Computed values

Crystal & Symmetry & Case & Method & Remark & Result \\
\hline
orthorhombic Ti$_{2}$N$_{2}$O & Cmc2$_{1}$, orthorhombic & biaxially strained by -2% in the (100) plane & PBEsol & doubtful & harmonic mean of the directional hole effective masses 2.033 m₀ \\
hexagonal GeSi$_{2}$C$_{3}$ & P6$_{3}$mc, hexagonal & biaxially strained by -2.4% in the (11$\bar{2}$0) plane & PBE & - & harmonic mean of the directional hole effective masses 0.592 m₀; E$_{strain}$ 20.47 meV/atom; average of the two in-plane principal stresses (tension taken as positive) -12.61 GPa \\
orthorhombic InAsF$_{4}$ & Cmmm, orthorhombic & - & PBEsol & doubtful & harmonic mean of the directional hole effective masses 0.868 m₀ \\
monoclinic ordered AlP$_{0.5}$As$_{0.25}$Sb$_{0.25}$ & Cm, monoclinic & - & PBEsol & doubtful & harmonic mean of the directional hole effective masses 0.273 m₀ \\
cubic TiPbO$_{3}$ & - & - & PBE & - & harmonic mean of the directional hole effective masses 0.436 m₀ \\
Mg5S3Se2 & R3m & - & LDA & - & harmonic mean of the directional hole effective masses 0.729 m₀ \\
rhombohedral ordered Cd$_{0.5}$Zn$_{0.5}$CS$_{3}$ & R$\bar{3}$, rhombohedral & - & PBE & - & harmonic mean of the directional hole effective masses 0.877 m₀ \\
orthorhombic ordered SrZr$_{0.5}$Hf$_{0.5}$O$_{3}$ & Pmm2, orthorhombic & - & SCAN & doubtful & harmonic mean of the directional hole effective masses 1.382 m₀ \\
rhombohedral AlFe$_{2}$BiO$_{6}$ & R3, rhombohedral & - & PBE & - & harmonic mean of the directional hole effective masses 1.565 m₀; largest atomic spin magnetic moment 3.490 Bohr magnetons \\
orthorhombic Al$_{3}$PAs$_{2}$ & Imm2, orthorhombic & uniaxial strain ∥ [010]: -1% & PBEsol & - & harmonic mean of the directional hole effective masses 0.273 m₀; E$_{strain}$ 0.773 meV/atom; stress along the uniaxial loading direction (positive for tension) -1.129 GPa \\
rhombohedral WHfLi$_{2}$O$_{6}$ & R3, rhombohedral & shear strain of +3% between the [0001] and [1$\bar{1}$00] directions & PBE & doubtful & harmonic mean of the directional hole effective masses 2.411 m₀ \\
rhombohedral GaInZn$_{3}$O$_{6}$ & R3m, rhombohedral & - & r²SCAN+D3(BJ) & - & harmonic mean of the directional hole effective masses 1.089 m₀ \\